Simulation summary

Crystal	Space group	lab value	Method	Result
intermetallic Ag2In8Sn3	C2/m	-	r2SCAN	occupation n_5s per Sn atom 1.5; tin 5s band centre (filled states only, Fermi level at zero) -6.76 eV; occupation n_5p per Sn atom 2.4; tin 5p band centre (filled states only, Fermi level at zero) -2.98 eV
SrIn2GeSi	P3m1	-	r2SCAN	electric field gradient Vzz at Sr 0.81 ×10²¹ V/m²; asymmetry parameter of the electric field gradient at Sr 0.00; magnitude of the Sr quadrupole coupling constant 6.00 MHz; highest-frequency Sr NQR line 0.999 MHz; electric field gradient Vzz at Ge -0.53 ×10²¹ V/m²; asymmetry parameter of the electric field gradient at Ge 0.00
thallium copper iodide Tl2CuI3	Pnnm	-	r2SCAN shifted to the HSE06 gap + spin-orbit coupling	theoretical excess of the optical onset over the energy gap 0.53 eV; threshold energy for direct absorption of 10 per micrometer 3.05 eV; direct absorption coefficient at 589 nm 0.00 per μm; ideal solar cell efficiency for a 0.5 μm thick absorber with direct absorption only 8.7 %
zinc indium fluoride ZnInF3	Cmcm	-	r2SCAN+rVV10	mean atoms-in-molecules (AIM) basin volume for Zn 8.5 Å3; mean atoms-in-molecules (AIM) basin volume for In 23.7 Å3; mean atoms-in-molecules (AIM) basin volume for F 13.4 Å3
intermetallic Ca2AuIn3	Pmm2	-	r2SCAN	stiffness coefficient c11 57.4 GPa; stiffness coefficient c12 22.6 GPa; stiffness coefficient c13 19.2 GPa; stiffness coefficient c22 121 GPa; stiffness coefficient c23 44.4 GPa; stiffness coefficient c33 127 GPa
potassium beryllium zirconium chloride K8BeZr6Cl20	Fm-3m	-	r2SCAN+rVV10	asymmetry parameter of the electric field gradient at Zr 0.00; magnitude of the Zr quadrupole coupling constant 58.4 MHz; highest-frequency Zr NQR line 17.5 MHz
CuGa2O4	P4122	CuGa2O4 (amorphous): optical gap 3.59 eV (film, as-deposited by RF sputtering, not crystallized, Tauc plot)	HSE06	theoretical E_gap 3.5 eV
intermetallic Sr2CrPt4Ga3	P-4m2	-	r2SCAN	mean atoms-in-molecules (AIM) basin volume for Sr 17.6 Å3; mean atoms-in-molecules (AIM) basin volume for Cr 13.3 Å3; mean atoms-in-molecules (AIM) basin volume for Pt 25.6 Å3; mean atoms-in-molecules (AIM) basin volume for Ga 15.0 Å3